Simulation summary

According to r2SCAN+rVV10, NiTe2 (Fd-3m) has a magnetic moment of 0.00 μB per atom.
At the DFT-r2SCAN level, MgZn2GaN3 (R3m) shows a formation energy of -0.40 eV per atom.
According to DFT-r2SCAN, YFe2AlC (Cmcm) has a magnetic moment of 0.00 μB per atom.
According to r2SCAN+rVV10, Al8BC6N (P3m1) has a theoretical band gap of 0.93 eV.
At the DFT-r2SCAN level, Sr10Mg5WMo4O30 (P-1) shows a density of 5.52 g/cm³, an energy above competing phases of 0 meV/atom and a cohesive energy of 5.77 eV/atom.
At the DFT-r2SCAN level, Zr2Ir6B (Fm-3m) shows a shear modulus of 153 GPa and a Young's modulus of 391 GPa.
At the DFT-r2SCAN level, AgNbO4 (P2/c) shows a formation energy of -1.62 eV per atom.
At the r2SCAN+U level, Cu3PdO4 (Fmmm) shows a gain of a spin spiral over the lowest collinear order of 0.0 meV per magnetic atom, a twist of the spin spiral of 0 ° per nm, an angle from collinear of the spiral's nearest spins that turn of 0.00 ° and a share of a twist's cost that competing couplings take away of 150 %.
At the DFT-r2SCAN level, GdZrO4 (P-1) shows a volume of 13.9 Å³ per atom.
According to rev-vdW-DF2, BiCd2Cl7 (P2_1) has a density of 3.73 g/cm³ and an energy above competing phases of 57 meV/atom.
According to DFT-HSE06, Ag4WO5 (Cmcm) has a theoretical band gap of 2.13 eV.
At the DFT-r2SCAN level, Fe2ZrO5 (C2/c) shows a lead of the best altermagnetic order over the best other of -19.0 meV per magnetic atom.
According to DFT-r2SCAN, the (111) facet of Ta6AlBi (F4_132) has a surface energy of 1.71 J/m².
At the DFT-HSE06 level, Al2(N3)3N (R-3m) shows a theoretical band gap of 2.94 eV.
At the r2SCAN+DMFT at 600 K with a fixed double counting, paramagnetic level, Ti5Co8Rh2In5 (I4/m) (double counting: fixed, bands: r2scan, kelvin: 600) shows a paramagnet's gap by DMFT of 0.0 eV.
At the DFT-r2SCAN level, MnSe (P4/nmm) shows a bulk modulus of 16 GPa.
According to G0W0 from r2SCAN, Ba2InTaO6 (Fm-3m) has a theoretical excess of the least direct gap over the band gap by G0W0, before the exciton of 0.00 eV.
At the r2SCAN+U level, CoRh3O6 (R-3m) (remark: the magnetic order is undecided) shows a largest atomic moment of 2.53 μB, a magnetisation of 0.37 T, a size of the spin polarisation at Fermi level of 17 % and a lead of parallel spins over the best other order of 0.0 meV per magnetic atom.
In the lab, SiO2 (phase not stated) shows a formation enthalpy of -910.9 kJ/mol, or -3.147 eV/atom (298 K). According to r2SCAN+rVV10, SiO2 (R-3) has a formation energy of -3.02 eV per atom.
At the DFT-r2SCAN level, ZnVN2 (I-42d) shows a density of 5.25 g/cm³, an energy above competing phases of 99 meV/atom, a cohesive energy of 4.62 eV/atom and a states at Fermi level of 0.26 per eV per atom.
According to r2SCAN+U, BaTi8O16 (C2/c) has a volume of 12.3 Å³ per atom.
According to DFT-r2SCAN, Sc2Be2C2S (R-3m) has a density of 3.37 g/cm³, an energy above competing phases of 33 meV/atom and a cohesive energy of 5.81 eV/atom.
At the DFT-r2SCAN level, the (0001) facet of MnRhGa (P3m1) shows a surface energy of 1.66 J/m².
At the r2SCANh level, Y6O8(O2) (C2/m) shows a theoretical band gap of 5.18 eV.
According to DFT-r2SCAN, LiCo2Si (Fm-3m) has a formation energy of -0.29 eV per atom.
At the DFT-r2SCAN level, Ta2MnB4 (Immm) shows a formation energy of -0.58 eV per atom.
According to DFT-r2SCAN, SrCoMnN2 (P1) has a formation energy of -0.55 eV per atom.
According to DFT-r2SCAN, ScTiPt2 (C2) has a theoretical band gap of 0.00 eV.
According to DFT-r2SCAN, Ag3ScGeO5 (C2/m) has a volume of 13.1 Å³ per atom.
At the DFT-r2SCAN level, ScMg2Si2 (P2_1/m) shows a magnetic moment of 0.01 μB per atom.
According to r2SCAN+U, CoZrRuO6 (Pna2_1) has a volume of 10.3 Å³ per atom.
At the r2SCAN+rVV10 level, AuWSe3 (P-1) (spin polarization neglected) shows a volume of 22.7 Å³ per atom.